We ran DFT-r2SCAN on trigonal Ti6Ge2N9 (space group #164) and found that its contrast of the reflectance between polarisations at 800 nm is 3 points.